First-principles data

Q: What does DFT (r2SCAN) give for Mg4CdZn3O8 (P3m1)?
A: The a-axis length is 3.286 Å and the cell length c is 21.09 Å.

Q: What does DFT (r2SCAN) give for MgScRhPt (P-42m)?
A: The a-axis length is 6.448 Å, the cell length c is 6.168 Å, the density is 9.514 g/cm^3, the mean nearest-neighbor separation is 2.737 Å and the mean bond length at the Sc site for 14-fold coordination is 2.936 Å.

Task: estimate the DFT (r2SCAN) result for NaBiTi2O6 (P4mm).
Answer: a-axis length 5.357 Å

Task: estimate the DFT-PBEsol result for a (10-10) film of La3RuIn (about 13 Å thick (on the ordered crystal's own axes)).
Answer: a-axis length 5.878 Å, cell parameter along the b axis 7.493 Å, mean nearest-neighbor separation 2.897 Å and thickness between the outermost atoms 11.12 Å